Formula  System  Method  Remark  Result
surface reaction cyclo[C(CH2CH3)(O)CHCHCHCH](ads) → EtCp(ads) + O(ads) on Ru(10-15)  -  r²SCAN+rVV10//rev-vdW-DF2  not checked against measurements  reaction energy with each species adsorbed separately -1.44 eV
gaseous SiEt2Cl⁺  singlet, cation of: chlorodiethylsilicon  ωB97X-D3(BJ)  -  distance from central Si to ligand C 1.825 Å; Si-Cl internuclear distance 1.972 Å; angle C-Si-C 124 deg; angle between the Si–C and Si–Cl bonds 118 deg